Relaxed structures from a DFT study of these cases:
- C on N's site with added H near the interface of Si3N4 on the polar faces of GaN
- C on N's site near the interface of Si3N4 on the polar faces of GaN

They can include metastable forms and reference structures, such as a clean host or a free molecule. Learned potentials proposed many of the starting structures, and made any amorphous part.

A periodic cell (CGa75H21N145Si50, charge -1), relaxed in HSE06:
292
Lattice="11.4786 0 0 -0.4415 11.4701 0 -0.2932 -0.2245 23.9293" pbc="T T T"
H 7.247 10.329 0.01
N 10.163 1.231 0.443
N 0.03 6.629 0.537
N 9.184 4.404 0.683
N 6.995 1.962 0.81
N 3.841 2.714 0.835
N 0.763 3.566 0.833
N 6.136 4.975 0.756
N 2.161 8.856 0.824
N 10.539 9.636 0.791
N 4.306 11.092 0.768
N 1.688 0.432 0.851
N 3.052 5.775 0.853
N 8.311 7.351 0.917
N 5.264 8.076 0.874
N 7.42 10.408 0.998
Ga 8.737 2.499 1.262
Ga 9.232 10.97 1.328
Ga 0.407 1.679 1.366
Ga 5.695 3.171 1.418
Ga 10.952 4.874 1.42
Ga 4.749 6.26 1.409
Ga 1.786 7.029 1.371
Ga 10.135 7.841 1.36
Ga 0.843 10.182 1.4
Ga 6.531 0.268 1.461
Ga 3.376 0.9 1.46
Ga 2.587 4.089 1.47
Ga 7.845 5.563 1.465
Ga 7 8.614 1.542
Ga 3.916 9.335 1.481
N 0.355 1.743 3.338
N 8.797 2.505 3.274
N 10.968 4.833 3.338
N 10.112 7.845 3.315
N 9.221 10.94 3.3
N 6.533 0.191 3.406
N 3.475 0.948 3.405
N 5.656 3.256 3.371
N 2.57 4.001 3.406
N 7.876 5.549 3.381
N 4.816 6.302 3.352
N 1.697 7.089 3.352
N 7.018 8.614 3.428
N 3.902 9.372 3.38
N 0.814 10.124 3.366
Ga 1.684 0.45 3.992
Ga 10.091 1.236 3.998
Ga 7.01 1.989 3.968
Ga 3.901 2.733 4.033
Ga 0.805 3.511 4.002
Ga 9.209 4.271 3.989
Ga 6.095 5.034 4.029
Ga 3.038 5.808 3.993
Ga -0.045 6.603 4.023
Ga 8.346 7.342 4.025
Ga 2.135 8.864 4.029
Ga 10.531 9.646 3.983
Ga 7.453 10.412 4.016
Ga 5.231 8.081 4.081
Ga 4.34 11.143 4.065
N 7.01 1.975 5.937
N 9.216 4.274 5.939
N 10.526 9.651 5.941
N 1.683 0.462 5.965
N 10.096 1.228 5.96
N 3.897 2.744 5.982
N 0.803 3.507 5.957
N 6.12 5 5.966
N 3.01 5.781 5.952
N -0.054 6.58 5.967
N 8.374 7.339 5.962
C 5.228 8.092 6.003
N 2.106 8.887 5.975
N 7.475 10.425 5.964
N 4.328 11.182 6.005
Ga 6.556 0.189 6.594
Ga 3.444 0.968 6.623
Ga 0.378 1.733 6.624
Ga 8.76 2.492 6.585
Ga 5.674 3.233 6.593
Ga 2.573 4.022 6.601
Ga 10.98 4.791 6.59
Ga 7.876 5.56 6.56
Ga 4.792 6.314 6.599
Ga 1.731 7.088 6.589
Ga 10.112 7.875 6.601
Ga 6.987 8.615 6.578
Ga 3.909 9.355 6.611
Ga 0.805 10.153 6.62
Ga 9.215 10.914 6.612
N 8.759 2.496 8.543
N 10.992 4.79 8.548
N 7.881 5.564 8.506
N 1.721 7.087 8.54
N 6.548 0.19 8.566
N 3.443 0.97 8.585
N 0.388 1.728 8.602
N 5.668 3.228 8.551
N 2.574 4.015 8.565
N 4.785 6.265 8.577
N 10.116 7.902 8.558
N 7.019 8.63 8.552
N 3.878 9.368 8.581
N 0.812 10.152 8.598
N 9.217 10.913 8.579
Ga 9.204 4.301 9.125
Ga -0.048 6.601 9.137
Ga 8.338 7.353 9.123
Ga 5.235 8.079 9.108
Ga 10.087 1.228 9.194
Ga 6.993 1.971 9.185
Ga 3.897 2.751 9.215
Ga 0.833 3.514 9.239
Ga 6.128 5.012 9.157
Ga 3.016 5.797 9.201
Ga 2.133 8.861 9.22
Ga 7.445 10.394 9.19
Ga 4.317 11.14 9.177
Ga 1.707 0.442 9.282
Ga 10.545 9.678 9.28
N 8.35 7.37 11.046
N 10.066 1.242 11.139
N 9.201 4.336 11.056
N 6.147 4.977 11.117
N -0.058 6.632 11.063
N 5.248 8.042 11.072
N 4.281 11.094 11.122
N 6.995 1.957 11.161
N 3.897 2.757 11.177
N 0.829 3.527 11.242
N 3.002 5.801 11.155
N 2.14 8.83 11.186
N 7.432 10.394 11.169
N 1.72 0.428 11.272
N 10.555 9.74 11.323
Ga 10.962 4.866 11.649
Ga 6.478 0.153 11.718
Ga 8.774 2.561 11.697
Ga 7.874 5.618 11.716
Ga 4.801 6.249 11.696
Ga 10.092 7.893 11.733
Ga 6.997 8.58 11.695
Ga 3.933 9.274 11.729
Ga 0.354 1.712 11.848
Ga 5.669 3.215 11.771
Ga 1.675 7.05 11.818
Ga 3.495 0.962 11.861
Ga 2.605 4.053 11.921
Ga 9.13 10.998 11.857
Ga 0.929 10.103 12.004
H 0.208 1.523 13.393
H 3.775 1.125 13.453
N 6.107 0.003 13.555
N 8.947 2.947 13.554
N 10.798 5.194 13.589
N 8.086 5.767 13.636
N 5.015 6.088 13.601
N 9.993 7.81 13.633
N 6.981 8.269 13.595
N 1.396 7.127 13.745
N 4.055 8.666 13.742
N 2.947 4.271 13.803
N 9.023 0 13.948
N 5.574 3.125 13.876
H -0.014 4.532 14.007
N 1.568 9.81 13.966
H 6.543 3.377 14.096
Si 9.157 4.567 14.079
Si 8.398 7.408 14.148
H 4.265 9.602 14.116
Si 5.492 7.597 14.189
Si -0.222 6.831 14.264
Si 4.551 4.639 14.356
H 0.454 2.653 14.462
Si 2.383 8.333 14.48
H 9.319 10.974 14.492
Si 5.595 1.33 14.576
Si 6.958 11.181 14.625
Si 8.836 1.713 14.716
N 0.557 3.392 15.161
N 7.254 1.374 15.287
Si 2.177 3.906 15.272
Si 0.9 10.591 15.259
N 1.524 0.798 15.513
N 9.209 4.32 15.746
N 10.677 10.643 15.682
N 3.366 2.736 15.85
N 4.656 0.46 15.906
N 10.103 1.832 15.912
N 5.692 7.642 15.903
N 8.466 7.851 15.857
N 6.588 10.171 15.928
N -0.393 6.78 16.015
N 4.699 4.826 16.09
Si 10.617 3.455 16.172
N 2.804 8.036 16.173
Si -0.097 0.8 16.283
Si 3.023 1.174 16.282
H 9.053 5.109 16.357
N 1.947 5.249 16.405
Si 7.035 8.583 16.434
Si 9.804 7.578 16.897
Si 4.377 7.924 16.898
N 1.29 10.024 16.9
Si 5.271 10.862 16.916
Si 4.531 3.336 16.982
H 6.406 2.042 17.058
Si 3.443 5.39 17.204
Si 0.491 5.747 17.154
Si -0.361 10.195 17.301
N 4.247 9.572 17.523
N 11.069 4.209 17.613
Si 2.513 9.157 17.598
N 5.685 2.348 17.714
H 6.814 6.046 17.841
N 2.587 1.354 17.926
N 10.303 8.91 17.936
N -0.142 0.311 18.005
N 9.402 6.428 18.09
N 4.063 6.694 18.1
N 7.084 8.765 18.149
N 6.844 0.117 18.172
N 3.498 4 18.203
H 2.042 0.614 18.339
N 0.605 6.743 18.586
H 8.743 2.139 18.68
Si 7.932 5.988 18.797
Si 2.677 2.725 18.939
Si 7.368 10.358 18.873
Si 10.065 3.887 19.05
Si 5.899 1.275 19.148
N 9.655 2.205 19.119
N 8.359 4.423 19.337
N 2.111 8.841 19.332
Si 10.369 0.681 19.423
Si 10.571 6.51 19.375
N 8.978 10.67 19.494
Si 10.108 9.294 19.636
Si 6.505 8.122 19.715
Si 4.279 6.272 19.82
N 4.978 -0.072 19.946
Si 1.604 7.261 19.937
N 1.307 3.028 19.968
N 3.827 2.284 20.11
N 10.934 4.974 20.073
N 5.43 4.898 20.17
N 7.501 6.856 20.245
N 2.567 5.857 20.268
N 9.898 7.77 20.315
N 4.898 7.921 20.266
N 6.641 9.751 20.311
N 6.402 2.476 20.358
Si 7.115 4.041 20.437
N 2.141 0.317 20.5
Si 1.127 4.654 20.614
N -0.024 9.887 20.581
Si 1.722 10.061 20.572
Si 3.776 0.725 20.797
Si 4.9 3.359 20.754
Si 4.785 9.74 20.796
N 10.994 0.931 21.138
Si 1.134 1.598 21.054
H -0.381 10.7 21.098
N 0.696 7.356 21.545
Si 8.695 7.367 21.467
H 0.151 8.215 21.496
N 3.144 9.889 21.66
Si 7.265 10.09 21.91
N 8.374 0.276 22.149
N 7.368 4.295 22.17
N 0.772 4.825 22.319
N 8.203 8.741 22.308
N 4.52 3.627 22.408
N 9.546 6.021 22.355
N 5.533 10.149 22.39
H 7.575 0.813 22.502
N 4.077 0.937 22.467
Si 9.81 1.253 22.514
N 1.679 2.301 22.535
N 10.125 3.028 22.522
H 5.496 6.105 22.554
Si -0.167 6.23 22.649
Si 8.972 4.39 22.841
Si 5.791 4.711 22.942
Si 3.431 2.402 23.048
Si 0.382 3.348 23.045
Si 4.058 10.83 22.955
H 1.912 8.628 23.734
H 10.177 9.396 23.702
H 7.975 7.268 23.837
H 5.007 7.902 23.787

A periodic cell (CGa75H21N145Si50, net moment 1 μB), relaxed in HSE06:
292
Lattice="11.4786 0 0 -0.4415 11.4701 0 -0.2932 -0.2245 23.9293" pbc="T T T"
H 7.235 10.351 0
N 10.159 1.234 0.44
N 0.026 6.629 0.535
N 9.185 4.402 0.678
N 6.137 4.977 0.744
N 1.685 0.438 0.84
N 6.99 1.966 0.801
N 3.838 2.717 0.824
N 0.76 3.566 0.829
N 2.159 8.862 0.808
N 10.534 9.638 0.781
N 4.305 11.094 0.76
N 8.301 7.352 0.904
N 5.262 8.086 0.851
N 3.042 5.778 1.016
N 7.415 10.418 0.988
Ga 8.733 2.495 1.261
Ga 9.226 10.974 1.323
Ga 0.391 1.668 1.364
Ga 5.696 3.168 1.417
Ga 10.941 4.87 1.422
Ga 4.846 6.285 1.41
Ga 1.701 7.099 1.406
Ga 10.115 7.85 1.356
Ga 0.83 10.194 1.393
Ga 6.527 0.274 1.459
Ga 3.375 0.889 1.453
Ga 2.549 3.984 1.5
Ga 7.857 5.561 1.461
Ga 7.007 8.63 1.531
Ga 3.914 9.348 1.474
N 0.351 1.743 3.333
N 8.792 2.505 3.268
N 10.962 4.832 3.336
N 4.792 6.3 3.33
N 1.694 7.084 3.346
N 10.106 7.845 3.307
N 9.217 10.94 3.293
N 6.527 0.192 3.4
N 3.469 0.951 3.396
N 5.648 3.257 3.364
N 2.564 4.006 3.406
N 7.866 5.551 3.373
N 7.01 8.614 3.415
N 3.894 9.373 3.369
N 0.81 10.122 3.356
Ga 1.679 0.451 3.995
Ga 10.084 1.234 3.999
Ga 7.007 1.988 3.972
Ga 3.905 2.725 4.043
Ga 0.786 3.507 4.014
Ga 9.199 4.269 3.992
Ga 6.093 5.028 4.03
Ga 3.028 5.807 4.021
Ga -0.065 6.6 4.03
Ga 8.337 7.344 4.026
Ga 2.132 8.877 4.036
Ga 10.525 9.649 3.984
Ga 7.449 10.415 4.016
Ga 5.226 8.095 4.075
Ga 4.337 11.148 4.065
N 7.004 1.975 5.933
N 9.211 4.273 5.935
N 10.522 9.65 5.936
N 1.679 0.461 5.96
N 10.091 1.227 5.956
N 3.891 2.744 5.98
N 0.8 3.506 5.956
N 6.112 5.001 5.958
N 3.004 5.779 5.954
N -0.058 6.58 5.963
N 8.37 7.338 5.955
C 5.222 8.086 5.991
N 2.101 8.884 5.969
N 7.469 10.423 5.958
N 4.324 11.18 5.999
Ga 6.552 0.189 6.598
Ga 3.439 0.964 6.629
Ga 0.372 1.729 6.63
Ga 8.756 2.49 6.589
Ga 5.671 3.232 6.598
Ga 2.567 4.018 6.613
Ga 10.974 4.79 6.596
Ga 7.871 5.56 6.562
Ga 4.79 6.314 6.609
Ga 1.723 7.09 6.599
Ga 10.106 7.877 6.605
Ga 6.983 8.614 6.578
Ga 3.906 9.353 6.613
Ga 0.799 10.152 6.625
Ga 9.21 10.913 6.614
N 8.756 2.495 8.541
N 5.665 3.228 8.548
N 10.989 4.789 8.546
N 7.877 5.562 8.502
N 1.718 7.085 8.54
N 7.014 8.629 8.546
N 6.545 0.189 8.563
N 3.44 0.968 8.583
N 0.385 1.727 8.6
N 2.571 4.013 8.566
N 4.782 6.264 8.575
N 10.113 7.901 8.555
N 3.877 9.366 8.575
N 0.81 10.15 8.596
N 9.214 10.911 8.576
Ga 9.2 4.3 9.129
Ga -0.052 6.6 9.142
Ga 8.335 7.352 9.126
Ga 5.233 8.078 9.116
Ga 10.083 1.226 9.197
Ga 6.99 1.97 9.188
Ga 3.895 2.748 9.221
Ga 0.829 3.512 9.245
Ga 6.126 5.01 9.163
Ga 3.014 5.796 9.207
Ga 2.131 8.86 9.225
Ga 7.442 10.392 9.193
Ga 4.315 11.138 9.18
Ga 1.704 0.441 9.286
Ga 10.542 9.677 9.284
N 8.349 7.368 11.045
N 10.064 1.241 11.139
N 9.2 4.335 11.056
N 6.146 4.975 11.118
N -0.059 6.63 11.064
N 5.247 8.04 11.073
N 4.28 11.092 11.121
N 6.994 1.956 11.16
N 3.896 2.755 11.178
N 0.828 3.526 11.242
N 3.002 5.799 11.155
N 2.14 8.828 11.186
N 7.431 10.392 11.168
N 1.718 0.426 11.271
N 10.553 9.738 11.322
Ga 6.478 0.152 11.719
Ga 8.773 2.56 11.7
Ga 10.96 4.864 11.653
Ga 7.873 5.616 11.719
Ga 4.8 6.247 11.7
Ga 10.092 7.892 11.735
Ga 6.997 8.579 11.699
Ga 3.932 9.273 11.734
Ga 5.668 3.212 11.775
Ga 1.675 7.048 11.82
Ga 3.494 0.96 11.863
Ga 0.352 1.711 11.85
Ga 2.605 4.05 11.924
Ga 9.128 10.997 11.861
Ga 0.928 10.101 12.006
H 0.208 1.522 13.396
H 3.77 1.12 13.454
N 6.109 0.003 13.555
N 8.948 2.946 13.556
N 10.8 5.192 13.591
N 8.088 5.765 13.638
N 5.017 6.086 13.603
N 9.997 7.808 13.635
N 6.984 8.268 13.597
N 1.399 7.125 13.746
N 4.058 8.665 13.743
N 2.951 4.268 13.805
N 9.026 -0.001 13.946
N 5.577 3.123 13.876
H -0.011 4.529 14.009
N 1.57 9.809 13.965
H 6.546 3.375 14.095
Si 9.159 4.566 14.082
Si 8.401 7.405 14.149
H 4.268 9.602 14.117
Si 5.495 7.595 14.19
Si -0.218 6.829 14.265
Si 4.555 4.637 14.358
H 0.455 2.654 14.466
Si 2.386 8.332 14.479
H 9.322 10.972 14.491
Si 5.601 1.33 14.578
Si 6.961 11.179 14.624
Si 8.839 1.712 14.718
N 0.56 3.391 15.167
N 7.258 1.371 15.29
Si 2.181 3.904 15.274
Si 0.903 10.592 15.257
N 1.528 0.799 15.514
N 9.213 4.32 15.75
N 10.68 10.643 15.682
N 4.661 0.46 15.909
N 10.104 1.833 15.916
N 3.37 2.736 15.855
N 5.696 7.639 15.904
N 8.471 7.848 15.859
N 6.592 10.168 15.928
N -0.386 6.779 16.018
N 4.705 4.825 16.092
Si 10.619 3.456 16.176
N 2.808 8.037 16.174
Si -0.093 0.801 16.281
Si 3.027 1.173 16.283
H 9.053 5.11 16.359
N 1.953 5.247 16.408
Si 7.039 8.58 16.432
Si 9.81 7.577 16.896
Si 4.382 7.924 16.897
N 1.295 10.026 16.9
Si 5.276 10.86 16.914
Si 4.537 3.335 16.984
H 6.41 2.038 17.055
Si 3.45 5.389 17.202
Si 0.497 5.746 17.154
Si -0.356 10.194 17.299
N 4.253 9.571 17.526
N 11.073 4.21 17.62
Si 2.519 9.159 17.594
N 5.693 2.347 17.717
H 6.818 6.044 17.843
N 2.591 1.353 17.929
N 10.311 8.907 17.938
N -0.138 0.309 18.006
N 9.409 6.428 18.094
N 4.067 6.694 18.101
N 7.091 8.761 18.149
N 6.855 0.114 18.171
N 3.507 4.002 18.209
H 2.036 0.617 18.335
H 8.766 2.14 18.647
N 0.613 6.738 18.591
Si 7.939 5.988 18.796
Si 2.678 2.728 18.936
Si 7.376 10.354 18.87
Si 5.915 1.271 19.143
N 9.658 2.204 19.127
Si 10.075 3.885 19.056
N 8.368 4.424 19.342
N 2.117 8.842 19.332
Si 10.372 0.679 19.418
Si 10.577 6.509 19.375
N 8.985 10.666 19.498
Si 10.117 9.293 19.635
Si 6.51 8.121 19.711
Si 4.286 6.277 19.816
N 4.986 -0.068 19.945
Si 1.613 7.264 19.933
N 1.306 3.031 19.968
N 3.812 2.294 20.125
N 10.943 4.976 20.089
N 5.437 4.903 20.18
N 7.506 6.857 20.246
N 2.575 5.861 20.279
N 9.909 7.769 20.32
N 4.904 7.921 20.267
N 6.646 9.75 20.309
N 6.397 2.477 20.359
Si 7.118 4.038 20.429
N 2.146 0.316 20.503
Si 1.141 4.659 20.612
N -0.017 9.885 20.587
Si 1.727 10.061 20.569
Si 4.898 3.364 20.748
Si 3.78 0.729 20.789
Si 4.792 9.739 20.79
Si 1.138 1.598 21.047
N 10.998 0.932 21.138
H -0.375 10.696 21.103
Si 8.698 7.372 21.461
H 0.162 8.223 21.502
N 0.706 7.362 21.555
N 3.15 9.886 21.66
Si 7.272 10.089 21.904
N 8.377 0.277 22.145
N 7.374 4.292 22.167
N 0.803 4.836 22.338
N 8.208 8.74 22.314
N 4.513 3.639 22.41
N 9.551 6.02 22.358
N 5.54 10.145 22.39
H 7.576 0.816 22.488
N 4.086 0.937 22.464
Si 9.815 1.251 22.502
N 1.681 2.302 22.533
N 10.135 3.033 22.521
H 5.499 6.11 22.558
Si -0.168 6.235 22.634
Si 8.978 4.391 22.835
Si 5.803 4.709 22.921
Si 4.064 10.828 22.944
Si 3.431 2.396 23.03
Si 0.381 3.347 23.034
H 1.9 8.634 23.717
H 10.165 9.397 23.692
H 7.969 7.273 23.824
H 5.018 7.926 23.764

A periodic cell (CGa75H22N145Si50), relaxed in r2SCAN:
293
Lattice="11.4786 0 0 -0.4415 11.4701 0 -0.2932 -0.2245 23.9293" pbc="T T T"
H 7.246 10.252 0.027
N 10.152 1.227 0.443
N 0.024 6.629 0.545
N 9.179 4.403 0.684
N 1.676 0.431 0.829
N 6.992 1.959 0.787
N 3.834 2.714 0.832
N 0.755 3.563 0.834
N 6.129 4.975 0.759
N 2.154 8.856 0.819
N 10.528 9.633 0.78
N 4.296 11.092 0.774
N 3.045 5.774 0.853
N 8.291 7.359 0.933
N 5.254 8.075 0.891
N 7.409 10.386 1.015
Ga 8.734 2.497 1.248
Ga 9.221 10.967 1.318
Ga 6.529 0.265 1.435
Ga 3.362 0.902 1.443
Ga 0.394 1.676 1.355
Ga 5.689 3.163 1.397
Ga 10.946 4.874 1.417
Ga 4.742 6.254 1.4
Ga 1.777 7.029 1.361
Ga 10.124 7.839 1.351
Ga 0.83 10.183 1.377
Ga 2.576 4.083 1.456
Ga 7.842 5.561 1.455
Ga 3.904 9.338 1.476
Ga 6.978 8.604 1.587
N 0.346 1.739 3.332
N 8.794 2.504 3.266
N 10.966 4.834 3.337
N 1.689 7.092 3.349
N 10.095 7.846 3.313
N 9.205 10.932 3.298
N 6.533 0.191 3.391
N 3.461 0.954 3.392
N 5.652 3.246 3.356
N 2.561 3.996 3.397
N 7.876 5.548 3.376
N 4.805 6.293 3.364
N 3.888 9.375 3.391
N 0.799 10.128 3.352
N 6.964 8.597 3.489
Ga 1.673 0.452 3.982
Ga 10.084 1.231 3.989
Ga 7.014 1.987 3.952
Ga 3.897 2.736 4.017
Ga 0.796 3.506 3.992
Ga 9.211 4.266 3.98
Ga 6.107 5.014 3.993
Ga 3.016 5.797 3.97
Ga -0.056 6.604 4.016
Ga 8.338 7.335 4.029
Ga 2.107 8.871 4.009
Ga 10.519 9.647 3.974
Ga 7.442 10.413 4.017
Ga 4.339 11.169 4.027
Ga 5.165 8.062 4.073
N 7.028 1.97 5.924
N 0.806 3.507 5.949
N 9.231 4.274 5.932
N 6.167 4.959 5.935
N 3.019 5.785 5.939
N 10.523 9.651 5.935
N 1.685 0.466 5.958
N 10.097 1.225 5.954
N 3.903 2.764 5.97
N -0.044 6.587 5.963
N 8.37 7.34 5.967
C 5.228 8.096 6.034
N 2.111 8.902 5.961
N 7.47 10.416 5.966
N 4.343 11.249 5.973
Ga 6.579 0.204 6.601
Ga 3.43 1.008 6.621
Ga 0.375 1.735 6.624
Ga 8.774 2.494 6.585
Ga 5.691 3.199 6.591
Ga 2.562 4.019 6.6
Ga 10.99 4.795 6.59
Ga 7.907 5.552 6.565
Ga 4.816 6.128 6.569
Ga 1.735 7.097 6.59
Ga 10.119 7.878 6.604
Ga 7.024 8.624 6.608
Ga 3.83 9.53 6.583
Ga 0.788 10.165 6.621
Ga 9.218 10.917 6.613
H 4.6 7.905 6.91
N 8.767 2.499 8.539
N 5.675 3.231 8.543
N 11.002 4.795 8.543
N 7.889 5.565 8.503
N 4.801 6.268 8.539
N 1.734 7.095 8.533
N 3.892 9.38 8.543
N 6.555 0.194 8.563
N 3.448 0.975 8.576
N 0.394 1.732 8.598
N 2.581 4.019 8.558
N 10.124 7.907 8.555
N 7.023 8.632 8.558
N 0.819 10.156 8.593
N 9.223 10.914 8.575
Ga 9.216 4.302 9.13
Ga -0.038 6.605 9.139
Ga 8.352 7.352 9.132
Ga 5.248 8.086 9.141
Ga 10.093 1.23 9.2
Ga 7.003 1.978 9.193
Ga 3.904 2.756 9.221
Ga 0.838 3.517 9.245
Ga 6.143 5.01 9.166
Ga 3.024 5.8 9.199
Ga 2.141 8.869 9.222
Ga 7.455 10.403 9.202
Ga 4.325 11.154 9.186
Ga 1.711 0.448 9.286
Ga 10.551 9.683 9.289
N 8.356 7.374 11.046
N 10.07 1.244 11.14
N 9.207 4.341 11.054
N 6.151 4.983 11.114
N 3.012 5.803 11.145
N -0.049 6.636 11.059
N 5.249 8.047 11.074
N 4.284 11.099 11.119
N 7.001 1.962 11.16
N 3.903 2.76 11.175
N 0.834 3.529 11.242
N 2.151 8.836 11.18
N 7.437 10.398 11.168
N 1.724 0.431 11.269
N 10.561 9.745 11.323
Ga 6.483 0.158 11.723
Ga 8.782 2.566 11.702
Ga 10.968 4.87 11.656
Ga 7.88 5.622 11.722
Ga 4.804 6.251 11.705
Ga 10.102 7.899 11.737
Ga 7.006 8.587 11.702
Ga 5.675 3.217 11.781
Ga 1.683 7.053 11.818
Ga 3.937 9.285 11.752
Ga 3.495 0.968 11.87
Ga 0.357 1.714 11.857
Ga 2.609 4.055 11.926
Ga 9.134 11.002 11.877
Ga 0.935 10.106 12.013
H 3.767 1.123 13.45
H 0.214 1.521 13.394
N 6.106 -0.008 13.552
N 8.951 2.949 13.554
N 10.799 5.2 13.589
N 8.086 5.774 13.638
N 5.016 6.1 13.601
N 10.003 7.819 13.633
N 6.987 8.279 13.592
N 1.407 7.125 13.741
N 4.064 8.679 13.743
N 2.955 4.273 13.8
N 9.03 -0.009 13.938
N 5.583 3.132 13.868
H -0.01 4.534 14.007
N 1.572 9.813 13.96
H 6.555 3.381 14.092
Si 9.155 4.571 14.086
H 4.269 9.616 14.125
Si 8.405 7.418 14.15
Si 5.5 7.607 14.195
Si -0.213 6.835 14.268
Si 4.56 4.646 14.357
H 0.448 2.656 14.452
Si 2.389 8.333 14.482
H 9.328 10.963 14.488
Si 5.6 1.324 14.579
Si 6.964 11.169 14.622
Si 8.838 1.711 14.714
N 0.554 3.395 15.152
N 7.259 1.369 15.282
Si 2.177 3.9 15.267
Si 0.897 10.592 15.254
N 1.522 0.799 15.506
N 10.672 10.637 15.68
N 3.369 2.731 15.847
N 9.208 4.323 15.752
N 4.657 0.45 15.905
N 10.099 1.831 15.912
N 5.696 7.642 15.906
N 8.472 7.855 15.858
N 6.592 10.167 15.929
N -0.384 6.785 16.018
N 4.712 4.826 16.088
Si 10.617 3.454 16.176
N 2.807 8.036 16.17
Si -0.101 0.798 16.284
Si 3.021 1.17 16.279
H 9.049 5.112 16.365
N 1.954 5.25 16.397
Si 7.041 8.581 16.444
Si 9.807 7.579 16.9
Si 4.378 7.92 16.902
N 1.291 10.021 16.897
Si 5.273 10.857 16.92
Si 4.539 3.334 16.981
H 6.425 2.055 17.064
Si 3.449 5.387 17.202
Si 0.503 5.746 17.155
Si -0.361 10.19 17.301
N 4.251 9.569 17.532
N 11.077 4.203 17.616
Si 2.513 9.16 17.604
N 5.697 2.353 17.719
H 6.812 6.038 17.837
N 2.592 1.345 17.927
N 10.305 8.909 17.943
N -0.143 0.308 18.006
N 9.398 6.428 18.09
N 4.065 6.691 18.102
N 6.857 0.112 18.173
N 3.496 3.995 18.197
N 7.088 8.759 18.155
H 2.049 0.603 18.341
H 8.744 2.13 18.649
N 0.606 6.74 18.592
Si 7.927 5.983 18.795
Si 2.669 2.725 18.934
Si 7.373 10.352 18.882
N 9.644 2.197 19.12
Si 10.062 3.878 19.052
Si 5.916 1.266 19.15
N 8.355 4.417 19.335
N 2.108 8.842 19.338
Si 10.362 0.677 19.42
Si 10.566 6.505 19.375
N 8.979 10.664 19.505
Si 10.111 9.288 19.647
Si 6.503 8.117 19.722
Si 4.277 6.269 19.826
N 4.976 -0.072 19.949
Si 1.606 7.261 19.945
N 1.294 3.021 19.963
N 3.809 2.295 20.12
N 10.926 4.97 20.078
N 5.429 4.894 20.165
N 7.498 6.852 20.249
N 2.566 5.853 20.275
N 9.898 7.764 20.321
N 4.895 7.916 20.274
N 6.639 9.747 20.319
N 6.399 2.466 20.368
Si 7.115 4.029 20.435
N 2.141 0.313 20.506
Si 1.123 4.646 20.614
N -0.028 9.881 20.601
Si 1.717 10.058 20.584
Si 3.774 0.735 20.793
Si 4.895 3.361 20.753
Si 4.78 9.73 20.803
N 10.987 0.929 21.136
Si 1.127 1.591 21.053
H -0.388 10.694 21.118
Si 8.692 7.365 21.474
H 0.164 8.227 21.524
N 0.703 7.362 21.566
N 3.136 9.871 21.676
Si 7.257 10.09 21.919
N 8.36 0.28 22.147
N 7.363 4.295 22.173
N 0.77 4.824 22.323
N 8.201 8.74 22.323
N 4.515 3.633 22.41
N 9.544 6.021 22.364
N 5.527 10.143 22.404
H 7.561 0.817 22.507
N 4.076 0.936 22.469
Si 9.8 1.252 22.5
N 1.672 2.297 22.535
N 10.117 3.028 22.519
H 5.497 6.117 22.562
Si -0.166 6.233 22.651
Si 8.967 4.391 22.837
Si 5.786 4.718 22.94
Si 3.425 2.403 23.041
Si 0.376 3.346 23.041
Si 4.048 10.824 22.956
H 1.914 8.626 23.726
H 10.157 9.39 23.689
H 5.014 7.909 23.801
H 7.938 7.303 23.853
